DFT results

Within DFT-r2SCAN, K2CuAsSe4 (Fddd) is found to have a modulus of rigidity (G) of 8 GPa and a Young's modulus of 21 GPa. Within r²SCAN+rVV10, WPd4 (R-3m, no. 166) is found to have a modulus of rigidity (G) of 35 GPa and a Young's modulus of 99 GPa. Within DFT-PBEsol, V5Ge (Cmmm) is found to have a modulus of rigidity (G) of 70 GPa and a Young's modulus of 187 GPa. Within DFT-r2SCAN, Sc5SiSe4 (I4/m, no. 87) is found to have a modulus of rigidity (G) of 52 GPa and a Young's modulus of 129 GPa. YPtAs (P6_3/mmc, no. 194) was studied in DFT-r2SCAN, where its modulus of rigidity (G) equals 49 GPa and its Young's modulus equals 129 GPa. Within r²SCAN+rVV10, In32GeP31 (P-43m, no. 215) is found to have a modulus of rigidity (G) of 29 GPa and a Young's modulus of 75 GPa. Within r²SCAN+rVV10, Ta8W (I4/mmm, no. 139) is found to have a modulus of rigidity (G) of 76 GPa and a Young's modulus of 205 GPa. BaCu3Si2 (Cmcm, no. 63) was studied in DFT-r2SCAN, where its modulus of rigidity (G) equals 36 GPa and its Young's modulus equals 96 GPa. Within r²SCAN+D4, AlHS (Pnnm, no. 58) is found to have a modulus of rigidity (G) of 18 GPa and a Young's modulus of 40 GPa. V3B2 (P4/mbm, no. 127) was studied in DFT (LDA), where its modulus of rigidity (G) equals 219 GPa and its Young's modulus equals 525 GPa. Sc20O19 (I4/m) was studied in DFT-r2SCAN, where its modulus of rigidity (G) equals 106 GPa and its Young's modulus equals 265 GPa. Ni2GaO4 (Fd-3m, no. 227) was studied in DFT-r2SCAN, where its modulus of rigidity (G) equals 53 GPa and its Young's modulus equals 148 GPa. Within DFT-r2SCAN, ScSn3 (Cmcm, no. 63) is found to have a modulus of rigidity (G) of 37 GPa and a Young's modulus of 92 GPa. Within DFT-r2SCAN, Ti3Ta2C4 (C2/m, no. 12) is found to have a modulus of rigidity (G) of 165 GPa and a Young's modulus of 400 GPa. Sr2TaO4 (I4/mmm, no. 139) was studied in DFT-r2SCAN, where its modulus of rigidity (G) equals 67 GPa and its Young's modulus equals 174 GPa. Within DFT-r2SCAN, Hf3FeGe3 (C2/m, no. 12) is found to have a modulus of rigidity (G) of 76 GPa and a Young's modulus of 194 GPa.